Computed values

formula, space group, theory, maximum local magnetic moment [Bohr magnetons], μ_0M [T], magnitude of the spin polarization at the Fermi level [%], energy of the lowest non-ferromagnetic order relative to the ferromagnetic state [meV per magnetic atom]
ZrTi2Fe2Rh3Sn3, Imm2, r²SCAN, 2.44, 0.00, 0.00, -140